| compound | case | method | remark | result |
|---|---|---|---|---|
| tungsten substituting for gallium together with added hydrogen near the amorphous Al$_{2}$O$_{3}$/amorphous InGa$_{3}$Zn$_{2}$O$_{8}$ interface | a-InGa$_{3}$Zn$_{2}$O$_{8}$ side of interface 1, d = 0.6 Å | HISS | one site in one model; one charge is only metastable; the glass itself may hold the carrier; the passivant doesn't stay bonded at the defect; includes a wider rearrangement of the stack; an unsure charge correction; the same calculation in HSE06 missed its lab check | +4/+1 trap level above the valence band edge of amorphous InGa$_{3}$Zn$_{2}$O$_{8}$ 4.42 eV |
| 2 H added to a Ga vacancy near the interface of a-HfO$_{2}$ deposited on a-InGa$_{3}$Zn$_{2}$O$_{8}$ | a-InGa$_{3}$Zn$_{2}$O$_{8}$ side of interface 1, d = 3.0 Å | TASK | one site in one model; the glass itself may hold the carrier; the passivant doesn't stay bonded at the defect; includes a wider rearrangement of the stack; an unsure charge correction; the same calculation in HSE06 missed its lab check | +2/-1 trap level above the valence band edge of amorphous InGa$_{3}$Zn$_{2}$O$_{8}$ 0.91 eV |